First-principles data

The band of the symmetric C-H stretch of CH3 bonded to O (3 modes per cell) at the reacting site before the step O-Hf(OMe)3* → O-HfH(OMe)2* + H2C=O (earlier: Hf(OMe)4 monomer binds at O-H and loses OMe as MeOH) on alpha-cristobalite SiO2 (101) surface carrying 4.9 × 10¹⁴ single silanols/cm² (1.6 nm² supercell) was studied in GGA-PBEsol (remark: such values missed their lab check in r2SCAN+rVV10), where its intensity-weighted ⟨ν̃_harm⟩ equals 2913 1/cm.

Within r2SCAN+rVV10, the band of the antisymmetric Si-N stretch of NH bonded to two Si (mixed with the bend of NH bonded to two Si; Si-F stretch of F bonded to Si; 9 modes per cell) on β-Si3N4(0001) with 6.0 F and 6.0 NH per nm² (1.5 nm² cell) (remark: such values missed their lab check in r2SCAN+rVV10) is found to have an intensity-weighted ⟨ν̃_harm⟩ of 962 1/cm.